Computed values

At the r2SCAN+U level, MnCrV4O12 (space group P1) shows a mean spins with what they induce (Mn) of 5 μB and a mean spins with what they induce (Cr) of 3 μB.

At the DFT (r2SCAN) level, orthorhombic CoPZr<sub>2</sub> (space group Amm2, no. 38) (remark: With all its spins parallel, the crystal lies 15 meV per spin above this order in r2SCAN, which is far less than in the model. So its spins don't follow the model, and none of these values can be relied on) shows a mean spins with what they induce (Co) of 1.43 μB.